Q: What does LAK on r2SCAN geometries give for an In atom (bonded to 5 O; 3.22 Å from the defect) at interstitial H (charge -1; as H on metal; nearest metals Zn at 1.6 Å, In at 2.1 Å, Ga at 2.7 Å, Zn at 2.8 Å and In at 3.2 Å) in a-InGaZnO (In:Ga:Zn = 2:1:1) (remark: such values missed their lab check, which had only other elements; a learned potential made the glass; usually not the lowest form at this charge)?
A: The C_Q(¹¹⁵In) is -165 MHz.

Q: What does DFT (r2SCAN) give for an In atom (bonded to 5 O; to 6 O without the defect; 2.94 Å from the defect) at interstitial H (charge -1; as a hydroxyl; nearest metals Ga at 2.2 Å, Zn at 2.4 Å, Ga at 2.4 Å, In at 2.9 Å and Ga at 3.0 Å) in amorphous InGaZnO₄ (remark: such values missed their lab check, which had only other elements; a learned potential made the glass; metals trap two of the electrons, and in HSE06 such forms are almost never as stable as charge +1; includes a lasting rearrangement of the glass)?
A: The C_Q(¹¹⁵In) is -186 MHz and the quadrupolar asymmetry parameter η_Q is 0.45.

Task: estimate the DFT (r2SCAN) result for an In atom (with a share of the trapped electrons; neighbours O at 2.10, 2.16, 2.28 and 2.45 Å; nearest metal Ga at 2.55 Å; 4.36 Å from the defect) at an O vacancy holding one H (charge -1; as H on metal; the missing O was bonded to 1 In, 1 Ga and 1 Zn; nearest metals In at 2.0 Å, Zn at 2.1 Å, Ga at 2.6 Å, Ga at 3.2 Å and Zn at 3.5 Å) in a-InGaZnO (In:Ga:Zn = 1:2:1) (remark: such values missed their lab check, which had only other elements; a learned potential made the glass; metals trap two of the electrons, and in HSE06 such forms are almost never as stable as charge +1; includes a lasting rearrangement of the glass).
Answer: C_Q(¹¹⁵In) -375 MHz and quadrupolar asymmetry parameter η_Q 0.53

Task: estimate the DFT (r2SCAN) result for an In atom (bonded to 6 O; 3.90 Å from the defect) at an O vacancy holding one H (charge +1; as H on metal; the missing O was bonded to 2 In, 1 Ga and 1 Zn; nearest metals Ga at 2.0 Å, Zn at 2.2 Å, In at 2.4 Å, In at 2.6 Å and In at 2.8 Å) in a-InGaZnO (In:Ga:Zn = 4:1:1) (remark: such values missed their lab check, which had only other elements; a learned potential made the glass).
Answer: C_Q(¹¹⁵In) 186 MHz and quadrupolar asymmetry parameter η_Q 0.62

Q: What does LAK on r2SCAN geometries give for an In atom (neighbours O at 2.09, 2.13, 2.18, 2.25 and 2.32 Å; nearest metal Zn at 3.34 Å; 2.73 Å from the defect) at an O vacancy (charge +2; the missing O was bonded to 4 In and 1 Zn; nearest metals Zn at 2.2 Å, In at 2.5 Å, In at 2.6 Å, In at 2.7 Å and In at 2.8 Å) in amorphous indium zinc oxide with an atomic In:Zn ratio of 5:1 (remark: such values missed their lab check, which had only other elements; a learned potential made the glass; the sign means little, as η is near 1)?
A: The C_Q(¹¹⁵In) is 142 MHz and the quadrupolar asymmetry parameter η_Q is 0.96.

Q: What does LAK on r2SCAN geometries give for an In atom (bonded to 6 O; 3.96 Å from the defect) at an O vacancy (charge +2; the missing O was bonded to 2 In and 1 Ga; nearest metals In at 2.1 Å, Ga at 2.4 Å, In at 2.8 Å, In at 3.1 Å and In at 3.5 Å) in amorphous indium gallium oxide with an atomic In:Ga ratio of 3:1 (remark: such values missed their lab check, which had only other elements; a learned potential made the glass; includes a lasting rearrangement of the glass)?
A: The C_Q(¹¹⁵In) is -149 MHz.

Q: What does DFT (r2SCAN) give for an In atom (bonded to 6 O; 3.91 Å from the defect) at an O vacancy holding one H (charge +1; as H on metal; the missing O was bonded to 1 In and 3 Ga; nearest metals Ga at 1.8 Å, In at 2.0 Å, Ga at 2.5 Å, Ga at 2.7 Å and Ga at 3.0 Å) in amorphous indium gallium oxide with an atomic In:Ga ratio of 1:1 (remark: such values missed their lab check, which had only other elements; a learned potential made the glass)?
A: The C_Q(¹¹⁵In) is 215 MHz and the quadrupolar asymmetry parameter η_Q is 0.83.

Q: What does DFT (r2SCAN) give for an In atom (with a share of the trapped electrons; neighbours O at 2.13, 2.13 and 2.49 Å; nearest metal In at 2.95 Å; 2.92 Å from the defect) at interstitial H (charge -1; as a hydroxyl; nearest metals In at 2.7 Å, In at 2.7 Å, In at 2.9 Å, In at 3.0 Å and Ga at 3.0 Å) in amorphous In-Ga-Zn oxide (In:Ga:Zn = 3:1:1) (remark: such values missed their lab check, which had only other elements; a learned potential made the glass; metals trap two of the electrons, and in HSE06 such forms are almost never as stable as charge +1)?
A: The C_Q(¹¹⁵In) is 383 MHz and the quadrupolar asymmetry parameter η_Q is 0.51.